Formula  Symmetry  System  experiment  Functional  Remark  Computed band gap [eV]
Cu5Al4(110) surface  I4/mmm, #139  5.6 Å slab  -  HISS  -  0.00
CaCo4Sn6  -  (001) slab, ca. 9 Å thick, in the ordered crystal's own setting  -  hybrid DFT (HSE06)  -  0.00
Fe4IrAl5(110) surface  P4/mmm, #123  8.2 Å slab  -  HISS  -  0.00
Ti4CuAl3  R3m  -  -  hybrid DFT (HSE06)  -  0.00
CsCl2(010) surface  C2/m, #12  9.4 Å slab  -  hybrid DFT (HSE06)  -  2.84
La4Sc  -  (110) slab, film thickness ~8 Å, {100}-oriented with respect to the parent cubic axes  -  rev-vdW-DF2  -  0.00
Nb8Mn(100) surface  I4/mmm, #139  14.5 Å slab  -  optB88-vdW  -  0.00
MnFeTi3O8  Cm, #8  -  -  SOGGA  not the ground state  0.00
Ga4Se3S2  C2/m, #12  -  -  hybrid DFT (HSE06)  -  0.00
RbCdGeAs2(010) surface  P-1, #2  15.6 Å slab  -  HISS  -  1.71
Fe4Co(0001) surface  P-3m1, #164  19.2 Å slab  -  HSE12  -  0.00
Pb2RuBiO6(001) surface  P2_1/c, #14  12.5 Å slab  -  DFT-LDA  not the ground state  0.00
Mo3MnAl2C2  P3m1, #156  -  -  DFT (r2SCAN)  -  0.00
YNi2Zn4  I4/mmm, #139  -  -  HISS  -  0.00
Cu2HgGeSe2Te2(110) surface  Fmm2, #42  14.9 Å slab  -  hybrid DFT (HSE06)  doubtful  0.35
RuB  P63/mmc  (10-10) surface, 4.9 Å film  -  HSE12s  -  0.00
RhPt2Bi4(001) surface  C2/m, #12  6.1 Å slab  -  hybrid DFT (HSE06)  -  0.00
Y2Zn2Al  P4/mbm  -  -  vdW-DF3-opt2  -  0.00
MgLa2IrO6(010) surface  P2_1/c, #14  8.4 Å slab  -  HISS  -  2.40
ZrWMoS6  Cm, #8  2D slab, 2L  -  rVV10  doubtful: the gap is so narrow that the bands may be crossed or inverted  0.14
Zr2VTe6  C2/m, #12  2D slab, 2L  -  r2SCAN+D3(BJ)  -  0.00
HfTi2GeO8  Cmmm, #65  -  -  PBEsol0  -  4.12
MgNbCo2  Fm-3m  -  -  hybrid DFT (HSE06)  -  0.00
In3Ga2PSb4  Imm2  (100) surface, 4.4 Å film  -  DFT (PBEsol)  -  0.74
BaScAu  P4/nmm, #129  -  -  HSE12s+SOC  -  0.00
TiRu4Ge3(100) surface  I4/mmm, #139  4.2 Å slab  -  hybrid DFT (HSE06)  -  0.00
KScSe2(11-20) surface  R-3m, #166  5.9 Å slab  -  r2SCAN+rVV10  -  1.52
V2Rh3  Immm  (001) surface, 20.6 Å film  -  hybrid DFT (HSE06)  -  0.00
Na5InO4  Pmmn  -  -  sX-LDA  -  2.94
Ti3Nb3GeSi2  -  (10-10) film, about 12 Å thick (on the ordered crystal's own axes)  -  hybrid DFT (HSE06)  -  0.00
BaSnO3  R-3  -  BaSnO3 (perovskite, Pm-3m): band gap 3.1 eV  DFT (PBEsol)  -  2.84
alpha-cristobalite beryllium fluoride(001) surface  -  6.6 Å slab  -  TPSS  -  7.43